The reaction Mo(CO)6 → Mo(CO)5* + CO* at a full inhibitor layer of octylphosphonic acid (bound by OctPO3H2 → PC8H18O3* + ½ H2; 5.9 per nm²), less one molecule per cell, on pristine Mo(110) (1.54 nm² cell) was studied in rev-vdW-DF2//r2SCAN+rVV10 (remark: not checked against measurements; other bonds change too; the inhibitors move aside, over an unknown barrier; the reference layer relaxed to a lower form; the top may be a constrained point on the way into the layer), where its E_TS relative to the separated reactants equals 4.10 eV and its ΔE_TS = E_TS(with inhibitor) − E_TS(without inhibitor), best site on each surface equals 8.73 eV. Within transition-state theory on rev-vdW-DF2//r2SCAN+rVV10, the reaction O-H* + HfCl4 → O-HfCl3* + HCl at a full inhibitor layer of aniline (bound by aniline + NH2* → C6H6N* + NH3; 3.8 per nm²) on aminated monoclinic HfO2(001), with 3.8 bridging NH2 and 3.8 bridging OH per nm² (1.06 nm² cell, gas at 10 Pa) (remark: not checked against measurements; from a constrained structure, not a true saddle; the slab has a lower form; the true top may be higher; with estimated vibrations) is found to have a log10(net TOF / s⁻¹) at 150 °C, without competing reactions of -20.5, a log10(net TOF / s⁻¹) at 250 °C, without competing reactions of -16.8 and a log10(net TOF / s⁻¹) at 350 °C, without competing reactions of -14.2.